formula; symmetry; case; functional; remark; defect formation energy [eV]
Mg3Pd4Al; #139; neutral vacancy on the Al sublattice (V_Al), 32-atom cell, from the pure elements; MACE-MPA-0 (machine-learned potential); -; 2.51
Y5CN4; #166; neutral interstitial C (C_i), 30-atom cell, from the pure elements; PET-OMat-S (machine-learned potential); -; -1.34
Y8Si3PTe4; #166; neutral vacancy on the Te sublattice (V_Te) (site 2 of 2), 32-atom cell, from the pure elements; PBEsol; -; 3.86
HgZnSSe; #6; neutral S on the Se site (S_Se) (next to 3 Hg and 1 Zn), 32-atom cell, from the pure elements; PBEsol; -; -0.18
Ca2ScPd3As4; P-4m2; neutral Pd vacancy (8-fold site), 40-atom cell, from the pure elements; r2SCAN+SOC; doubtful: it includes the strain energy of another functional's geometry; 1.36
CaPdNi3B; P6/mmm; neutral Ca-on-Ni antisite, 36-atom cell, from the pure elements; r2SCAN; -; 2.22
Pt12Pd3Ga; #123; neutral vacancy on the Pd sublattice (V_Pd) (site 1 of 2), 32-atom cell, from the pure elements; r2SCAN; -; 0.72
PtAuBi2; #166; neutral vacancy on the Au sublattice (V_Au), 28-atom cell, from the pure elements; MS1; doubtful: it includes the strain energy of another functional's geometry; -0.11
NbWMo2; #225; neutral vacancy on the Nb sublattice (V_Nb), 32-atom cell, from the pure elements; PBEsol; -; 4.38
Fe4Rh4Ni5; #2; neutral vacancy on the Fe sublattice (V_Fe), 26-atom cell, from the pure elements; MACE-MPA-0 (machine-learned potential); -; 1.70
InGa5N4As2; #8; neutral vacancy on the N sublattice (V_N) (site 2 of 4), 36-atom cell, from the pure elements; PBEsol; -; 1.88
MnFe2Al; #216; neutral vacancy on the Mn sublattice (V_Mn), 32-atom cell, from the pure elements; r2SCAN; doubtful: the cell may not be fully relaxed; 0.89
La2Zn4Ga3Sn; #115; neutral B interstitial defect (B_i), 30-atom cell, from the pure elements; LDA; doubtful: it includes the strain energy of another functional's geometry; 2.56
Zn2SSe; #6; neutral vacancy on the Zn sublattice (V_Zn) (site 2 of 6), 24-atom cell, from the pure elements; HSE06; doubtful: it includes the strain energy of another functional's geometry; 4.91
RhAl6Ge2; #157; neutral vacancy on the Al sublattice (V_Al) (11-fold site), 54-atom cell, from the pure elements; HSE06; doubtful: it includes the strain energy of another functional's geometry; 0.63
YPtAg2; #139; neutral vacancy on the Ag sublattice (V_Ag), 36-atom cell, from the pure elements; r2SCAN+D3(BJ)-ATM+SOC; doubtful: it includes the strain energy of another functional's geometry; 0.91